{"formula": "2H-molybdenum disulfide", "sg": "P6_3/mmc, hexagonal", "case": "Cr interstitial defect", "xc": "r2SCAN+rVV10 with HSE06 band edges", "remark": "a lower state may be missing; a charge may not be stable; a further charge may be stable", "highest stable charge [e]": 2}
{"formula": "CH3C(C)CH3 on β-Mo2N(001) with both Mo and N atoms in the terminating layer", "xc": "optB88-vdW//rev-vdW-DF2", "remark": "the same calculation in rev-vdW-DF2 missed its lab check", "formation energy (against CH4(g) and H2(g)) [eV]": 2.31}
{"formula": "a shorted capacitor of wurtzite Al0.67Sc0.33N (0001) between Nb(110) electrodes", "case": "8 cation planes thick, ordered alloy with zigzag chains of the rarer cation, bcc Nb strained to fit the film, abrupt single-domain model", "xc": "r2SCAN+rVV10", "remark": "not checked against measurements; the electrode is strained by up to 5.1%", "out-of-plane zero-field polarization of the structure in the film's middle (counted from the layered hexagonal structure) [μC/cm²]": 107.4, "electric displacement field in the film's middle [μC/cm²]": 107.8, "out-of-plane strain in the film's middle (relative to the bulk at the same in-plane lattice) [%]": 0.2}
{"formula": "gaseous Si(SiMe3)F", "case": "name: fluoro(trimethylsilyl)silicon", "xc": "ωB97M-V//ωB97X-D3(BJ)", "remark": "not checked against measurements", "adiabatic electron affinity [eV]": 1.02}
{"formula": "the gas-phase dissociative ionization e⁻ + SnF(OH)2 → Sn(OH)2 + F⁺ + 2 e⁻", "xc": "r2SCAN-D4//ωB97X-D3(BJ)", "remark": "not checked against measurements", "thermochemical threshold energy at 0 K [eV]": 20.60}
{"formula": "wurtzite-structure GaN with 16.7% of its cation sites occupied by Sc", "case": "(0001) monodomain film, in-plane biaxial strain +1%, a single quasi-random Ga40Sc8N48 configuration", "xc": "LDA", "remark": "not checked against measurements", "piezoelectric constant e33 [C/m²]": 1.49, "piezoelectric constant e31 [C/m²]": -0.45, "piezoelectric constant e15 [C/m²]": -0.25, "piezoelectric constant e31,f of a clamped film [C/m²]": -1.04}
{"formula": "interstitial H in amorphous In-Zn oxide (In:Zn = 1:1)", "case": "charge -1, as a hydroxyl whose O is bonded to In at 2.20 Å, In at 2.24 Å, In at 2.27 Å, with the next O 1.6 Å from H", "xc": "r²SCAN", "remark": "a learned potential made the glass; this method's wavenumbers just missed their lab check", "harmonic O-H stretch wavenumber [cm-1]": 2847, "O-H bond length [Å]": 1.007, "Bader charge of H [e]": 0.60}
{"formula": "low-cristobalite SiO2(101) with 4.9 single silanol groups per square nanometre", "case": "reaction O-SiMe3* + H → O-SiMe2* + CH4 (ligand's removal by a hydrogen atom; following O-H* + SiMe3(NMe2) → O-SiMe3* + HNMe2; the grafted Si is bonded to one O of the surface), in-plane supercell area 1.63 nm²", "xc": "r2SCAN+rVV10", "remark": "not checked against measurements", "adsorption energy before reaction (negative if bound) [eV]": -0.02, "reaction energy (from the separated reactants to the separated products) [eV]": -0.65, "reaction energy (from the separated reactants to the adsorbed products, before desorption) [eV]": -0.82, "desorption energy of the gaseous product [eV]": 0.17}
{"formula": "silicon-I", "case": "substitutional Ta impurity, charge-neutral, 1 unpaired spin", "xc": "HSE06", "remark": "rough, as its electronic state depends on the k-points", "distance from Ta to Si (the 4 nearest Si) [Å]": 2.50, "stretching force constant between Ta and Si (the 4 nearest Si) [eV/Å²]": 10.2}
{"formula": "β-Si3N4(0001) with surface densities of 6.0 nm⁻² for NH2 and 6.0 nm⁻² for NH", "case": "band of the twist of NH2 bonded to two Si (mixed with the Mo-N stretch of N bonded to Mo and Si; Si-N stretch of N bonded to Mo and Si; the lower in wavenumber of 2 such; one mode per cell) at the reacting site after the step N-H* + MoF6 → N-MoF5* + HF, 1.5 nm² per periodic cell", "xc": "PBEsol", "remark": "not checked against measurements; the product may have lower forms; rough, from few k-points", "infrared intensity (per cell, summed over both in-plane directions) [km/mol]": 50}
{"formula": "the gas-phase ion-pair formation e⁻ + AsHI → AsH⁺ + I⁻ + e⁻", "xc": "CCSD(T)//ωB97X-D3(BJ)", "remark": "not checked against measurements", "thermochemical threshold energy at 0 K [eV]": 8.55}
{"formula": "β-Ga2O3", "sg": "C2/m", "case": "interstitial N", "xc": "r²SCAN", "Bader charge of the N atom (defect charge +3) [e]": 0.52, "Bader charge of the N atom (defect charge +2) [e]": 0.30, "Bader charge of the N atom (defect charge +1) [e]": -0.20, "Bader charge of the N atom (defect charge 0) [e]": -0.55, "Bader charge of the N atom (defect charge -1) [e]": -0.98}
{"formula": "amorphous WO3 with 4.1 OH/nm² (model of the native oxide on W)", "case": "reaction butanal → butanal* (bound by its C and its O), in-plane cell area 1.46 nm²", "xc": "HSE06-D3(BJ)//r2SCAN+rVV10", "remark": "not checked against measurements; one patch of a glass that a learned potential made", "reaction energy (from the separated reactants to the adsorbed products) [eV]": -0.61}
{"formula": "low-density amorphous structure of InGaZnO4 at 4.75 grams per cubic centimetre", "case": "H atom (neighbours Zn at 1.82 Å (which has 3 O), In at 1.88 Å (5 O); nearest O at 2.66 and 2.69 Å) at an O vacancy holding two H (charge 0; as two H on metals; the missing O was bonded to 1 In and 3 Zn; nearest metals Zn at 1.9 Å, In at 2.0 Å, Zn at 2.1 Å, Zn at 2.9 Å and Zn at 3.1 Å)", "xc": "HSE06 on r2SCAN geometries", "remark": "such values missed their lab check, which had only other elements; a learned potential made the glass", "quadrupole coupling C_Q of ²H [MHz]": 0.061, "field-gradient asymmetry η": 0.18}
{"formula": "Si2N2O (amorphous)", "case": "reaction Si-N + HBr → Si-Br + H-N of one molecule with one Si-N bond, at one Si–N bond (1.73 Å) chosen for its low-lying transition state, where the attacked Si has 1 O and 3 N neighbors and the leaving N has 3 Si, at 93° and 156° to the bond", "xc": "r2SCAN+rVV10", "remark": "this method missed its lab check on reaction energies; a learned potential made the glass; the attacked bond doesn't fully break", "free energy of reaction (each gas at 1 bar, 25 °C) [eV]": 0.94, "free energy of reaction (each gas at 1 bar, 400 °C) [eV]": 1.57, "free energy of reaction (each gas at 1 bar, 900 °C) [eV]": 2.38}
{"formula": "HZO", "sg": "Pc, monoclinic", "case": "O-site vacancy neighboring a H interstitial defect, polar orthorhombic phase, Hf and Zr in alternate (001) planes, charge -1, on the O site with 2 Hf at 2.13 to 2.25 Å and 2 Zr at 2.13 to 2.26 Å, atom: Hf with 1 H at 1.98 Å and 6 O at 2.06 to 2.23 Å, 2.0 Å from the defect", "xc": "HSE06 ΔSCF on r2SCAN geometries", "remark": "such values missed their lab check, which had only other elements; the frozen core may make Hf's shifts 10 to 20% too large", "core-level Hf 4f binding-energy shift (relative to the perfect crystal) [eV]": -0.68}
{"formula": "gas-phase reaction TiCl4 + H2S → TiCl3(SH) + HCl", "xc": "PBE0-D3(BJ)", "remark": "not checked against measurements", "reaction enthalpy at 298 K [kJ/mol]": 51.0, "reaction entropy at 298 K and 1 bar [J/(mol K)]": 17}
{"formula": "polar orthorhombic (Pca21) HfO2 with Ti on 6.25% of the cation sites", "case": "Hf30Ti2O64 SQS supercell, one configuration, matched to the polar phase's (111) plane at 0% biaxial strain, own lowest-energy orientation", "xc": "HSE06 on r2SCAN+rVV10 geometries", "remark": "not checked against measurements", "energy relative to the polar Pca21 film [meV per formula unit]": 0.0}
{"formula": "freestanding rutile-type TiO2 (P42/mnm) nanosheet with (100) faces and a thickness of 6 cation layers", "case": "2×2 slab model with a 54 Å² cross section, 8 H2O added to each of its two faces", "xc": "r2SCAN on r2SCAN+rVV10 geometries", "remark": "not checked against measurements; some molecules are loosely bound and turn easily; sensitive to the arrangement of H", "magnitude of the difference between its faces' vacuum levels [eV]": 0.02}
{"formula": "hydrogen-terminated GaN(0001) surface", "case": "neutral Ge atom on Ga's site, H adatoms at 0.75 per surface atom, 1.05 nm² cell", "xc": "r2SCAN+rVV10", "remark": "the polar slab has an unscreened field; the reference has a trapped carrier, so it depends on that one's depth", "Bader charge of the Ge atom (in the top atomic layer (a covered site)) [e]": 1.88, "Bader charge of the Ge atom (in the top atomic layer (a threefold site)) [e]": 1.50, "Bader charge of the Ge atom (in the third atomic layer) [e]": 2.06, "Bader charge of the Ge atom (in the fifth atomic layer) [e]": 2.06}
{"formula": "single Mo adatom on Pb-substituted Cu(111) (Pb in 1/4 of the top layer)", "xc": "r2SCAN+rVV10", "remark": "the adatom is metastable, as it's lower once it enters or rearranges the surface; functionals disagree on its spin; the added element's arrangement is assumed", "distance to the nearest Cu atom (at its lowest site) [Å]": 2.58, "height above the clean surface's outermost atom (at its lowest site) [Å]": 1.04, "Bader charge (at its lowest site) [e]": 0.37, "magnitude of its Hirshfeld spin moment (at its lowest site) [μB]": 3.38}
{"formula": "the reaction AlCl3* + ScCl3* → AlCl4* + ScCl2* on Al/Sc-terminated Al3Sc(111)", "xc": "rev-vdW-DF2", "remark": "this method puts whole depositions too far uphill", "reaction energy (each species adsorbed separately) [eV]": 1.28}
{"formula": "AlN(0001) with a mixed 3:1 NH2:NH3 termination, one group on every top Al atom", "case": "tetrakis(tert-butoxo)hafnium adsorbed, in-plane cell area 1.00 nm²", "xc": "transition-state theory on optB88-vdW//r2SCAN+rVV10", "remark": "not checked against measurements; crowded by its periodic images; the polar slab has an unscreened field", "Arrhenius activation energy of molecular desorption (250 °C) [eV]": 1.39, "log10 of the rate constant of molecular desorption in s⁻¹ (150 °C)": 2.7, "log10 of the rate constant of molecular desorption in s⁻¹ (250 °C)": 5.9, "log10 of the rate constant of molecular desorption in s⁻¹ (350 °C)": 8.1, "log10 of the rate constant of molecular desorption in s⁻¹ (450 °C)": 9.6}
{"formula": "third transition state in the aqueous cleavage of the Si-O bond of SiF3-OB(OH)3⁻ (a cluster model of borosilicate glass) by H3PO4", "case": "3 further explicit waters, etchant at 1 mol/L, associative path; at this point: Si-O forms", "xc": "ωB97M-V/SMD//B3LYP-D4", "Si-O Wiberg bond order (bond to the leaving group)": 0.49, "intrinsic atomic orbital charge on the central Si [e]": 2.02, "intrinsic atomic orbital charge on the leaving O [e]": -0.73, "Si-O Wiberg bond order (forming bond)": 0.05}